Simulation summary

formula & system & method & DOS near E$_F$ (about ±0.2 eV) [states/eV per atom] \\
\hline
W$_2$IrRh & (110)-oriented film, about 8 Å thick, with Ni for the outermost Rh & HSEsol & 0.557 \\